LuTaN2 (space group #194) was studied in TM, where its near-Fermi-level density of states (DOS, window half-width ≈ 0.4 eV) equals 0.032 states/eV per atom.